First-principles data

r2SCAN run on rhombohedral Bi (space group R-3m), -0.8% biaxial strain in the (11-20) plane finished: mean density of states in a window of roughly ±0.2 eV centred on E_F = 0.070 states/eV per atom, strain energy = 0.703 meV atom⁻¹, mean in-plane stress σ_∥ (positive = tensile) = -0.411 GPa
rVV10 run on Mo2WS4Te2 (space group Cm), +1% uniaxial strain along [010] finished: lattice parameter a = 13.36 Å, cell length b = 3.372 Å, c-axis length = 10.29 Å, D_calc = 6.571 g/cc, average nearest-neighbor distance = 2.501 Å, shortest S nearest-neighbour distance = 2.413 Å
SOGGA run on AuPd2W3Hf6 (space group Cmmm) finished: cell volume per atom = 17.8 Å³/atom
HSE06 run on GaInNa2H4 (space group Amm2), +2.4% uniaxial strain along [001], other dimensions held finished: theoretical band gap E_g = 1.37 eV
PBEsol run on Zr2PdN (space group P63/mmc) finished: theoretical band gap E_g = 0.00 eV
OFR2 run on YHOSe (space group P21/m), -4.5% biaxial strain in the (001) plane finished: cell volume per atom = 15.5 Å³/atom
r2SCAN run on NbHfBN (space group R3m) finished: ρ(300 K) = 30.6 μΩ cm
r2SCAN run on InGa2B2As5 (space group R3m), at 6 GPa finished: cell volume per atom = 18.9 Å³/atom